Compound & System & Functional & Remark & Harmonic vibrational frequency [1/cm] \\
\hline
α-cristobalite SiO2(101) with 4.9 single silanols per nm² & band of the O-H stretch of weakly hydrogen-bonded OH bonded to Hf and Si (mixed with the O-H stretch of weakly hydrogen-bonded OH bonded to Si; one mode per cell) at the reacting site after the step O-HfBr3* + H → O-HfBr2* + HBr (earlier: HfBr4 binds at O-H and loses Br as HBr), 1.6 nm² cell & rev-vdW-DF2 & such values missed their lab check in r2SCAN+rVV10; the product may have lower forms & 3411 \\